Simulation summary

m-HfO2 (010) slab in vacuum (P21/c, 7 cation layers), without adsorbed species by HSE06 on r2SCAN+rVV10 geometries (remark: not checked against measurements; the k-mesh can miss a band edge) → electron affinity (EA) based on the bulk conduction band edge, averaged over the top and bottom surfaces 3.36 eV
slab model of the antipolar orthorhombic Pbca ZrO2 (010) surface (free-standing, 8 cation layers), pristine surface, indexed using lattice parameters 10.1, 5.3 and 5.1 Å by one-shot HSE06 on r2SCAN+rVV10 orbitals and geometries (remark: not checked against measurements; the k-mesh can miss a band edge) → electron affinity (EA) based on the bulk conduction band edge, averaged over the top and bottom surfaces 4.11 eV